{"compound": "Y4AsP2Se", "space_group": "P2/m, No. 10", "method": "DFT (LDA)", "formation energy [eV/atom]": -1.85}